Calculated properties

crystal & symmetry & method & result \\
\hline
PdSnAs & F-43m & r²SCAN & ω_p 6.14 eV; square root of the mean-square Fermi velocity 7.16 ×10⁵ m/s; figure of merit ρ_0λ 9.92 ×10⁻¹⁶ Ω m² \\
Y4Pd3Ag & Pmm2 & r²SCAN & ω_p 4.16 eV; square root of the mean-square Fermi velocity 4.85 ×10⁵ m/s; figure of merit ρ_0λ 14.9 ×10⁻¹⁶ Ω m²; minimum plasma energy ħω_p 3.14 eV; ω_p,max 4.99 eV; figure of merit ρλ along the optimal transport axis 10.8 ×10⁻¹⁶ Ω m² \\
Sr6PdP & C2/m & r²SCAN+rVV10 & ω_p 1.67 eV; square root of the mean-square Fermi velocity 2.76 ×10⁵ m/s; figure of merit ρ_0λ 52.5 ×10⁻¹⁶ Ω m²; minimum plasma energy ħω_p 1.38 eV; ω_p,max 1.99 eV; figure of merit ρλ along the optimal transport axis 40.1 ×10⁻¹⁶ Ω m² \\
MnAg2Au & Pmm2 & r²SCAN & ω_p 5.67 eV; square root of the mean-square Fermi velocity 7.79 ×10⁵ m/s; figure of merit ρ_0λ 12.5 ×10⁻¹⁶ Ω m²; minimum plasma energy ħω_p 5.30 eV; ω_p,max 5.99 eV; figure of merit ρλ along the optimal transport axis 11.1 ×10⁻¹⁶ Ω m² \\
HfCoIr & Imma & r²SCAN & ω_p 3.15 eV; square root of the mean-square Fermi velocity 3.60 ×10⁵ m/s; figure of merit ρ_0λ 19.4 ×10⁻¹⁶ Ω m²; minimum plasma energy ħω_p 2.68 eV; ω_p,max 3.45 eV; figure of merit ρλ along the optimal transport axis 16.9 ×10⁻¹⁶ Ω m² \\
Sr6Au5P & Immm & r²SCAN & ω_p 3.06 eV; square root of the mean-square Fermi velocity 4.53 ×10⁵ m/s; figure of merit ρ_0λ 25.6 ×10⁻¹⁶ Ω m²; minimum plasma energy ħω_p 2.40 eV; ω_p,max 3.67 eV; figure of merit ρλ along the optimal transport axis 19.2 ×10⁻¹⁶ Ω m² \\
Pd2Pt3Ga & C2/m & r²SCAN & ω_p 4.68 eV; square root of the mean-square Fermi velocity 3.61 ×10⁵ m/s; figure of merit ρ_0λ 9.48 ×10⁻¹⁶ Ω m²; minimum plasma energy ħω_p 3.61 eV; ω_p,max 5.24 eV; figure of merit ρλ along the optimal transport axis 7.77 ×10⁻¹⁶ Ω m² \\
Zr3AuO & Cmcm & r²SCAN & ω_p 3.02 eV; square root of the mean-square Fermi velocity 3.09 ×10⁵ m/s; figure of merit ρ_0λ 18.2 ×10⁻¹⁶ Ω m²; minimum plasma energy ħω_p 2.33 eV; ω_p,max 4.05 eV; figure of merit ρλ along the optimal transport axis 11.3 ×10⁻¹⁶ Ω m² \\
Pd3Zn & P6_3/mmc & r²SCAN & ω_p 4.86 eV; square root of the mean-square Fermi velocity 3.24 ×10⁵ m/s; figure of merit ρ_0λ 8.24 ×10⁻¹⁶ Ω m²; minimum plasma energy ħω_p 4.22 eV; ω_p,max 5.15 eV; figure of merit ρλ along the optimal transport axis 7.80 ×10⁻¹⁶ Ω m² \\
Fe3Pd2Pt & Cmmm & r²SCAN & ω_p 6.28 eV; square root of the mean-square Fermi velocity 5.87 ×10⁵ m/s; figure of merit ρ_0λ 9.06 ×10⁻¹⁶ Ω m²; minimum plasma energy ħω_p 6.05 eV; ω_p,max 6.61 eV; figure of merit ρλ along the optimal transport axis 8.96 ×10⁻¹⁶ Ω m² \\
InZr4S8 & F-43m & r²SCAN & ω_p 1.75 eV; square root of the mean-square Fermi velocity 3.40 ×10⁵ m/s; figure of merit ρ_0λ 58.3 ×10⁻¹⁶ Ω m² \\
CaY4Au5 & P4/mmm & r²SCAN & ω_p 4.85 eV; square root of the mean-square Fermi velocity 6.24 ×10⁵ m/s; figure of merit ρ_0λ 13.8 ×10⁻¹⁶ Ω m²; minimum plasma energy ħω_p 4.16 eV; ω_p,max 5.16 eV; figure of merit ρλ along the optimal transport axis 12.2 ×10⁻¹⁶ Ω m² \\